Calculated properties

| Formula | Space group | Case | Theory | Result |
|---|---|---|---|---|
| layered α-LiAlO2 | - | - | DFT-HSE06 | calculated max. energy gap near EF 8.345 eV; calculated electronic gap between occupied and empty levels 8.345 eV |
| Cd3SeTe2 | Cm | Sb substituting for Se, 1 in 5 | DFT-HSE06 | calculated max. energy gap near EF 0.702 eV; calculated electronic gap between occupied and empty levels 0.147 eV; maximum local spin moment 0.202 μB |